crystal, symmetry, system, method, computed band gap E_g [eV]
Zr2Ag2Mg3Sn, Fmmm, -, PBEsol, 0.00
Pb5SSe4, C2/m, +1% biaxial strain in the (001) plane, MS0, 0.46